Simulation summary

Q: What does WC give for CoNi (R-3m, No. 166)?
A: The density of states within about 0.2 eV of the Fermi level is 1.068 states/eV per atom, the mean Fermi velocity is 3.466 10⁵ m/s, the spin polarisation near the Fermi level is -70.38 % and the largest spin moment on one atom is 1.631 μB.
Experiment gives CoNi (Fm-3m) an ordered moment of 1.8 μB (for Co, neutron diffraction).

Q: What does PBE give for a TiNiGeSi(100) slab (Pmn2_1, No. 31) (slab thickness = 3.9 Å) (remark: doubtful)?
A: The density of states within about 0.2 eV of the Fermi level is 0.666 states/eV per atom.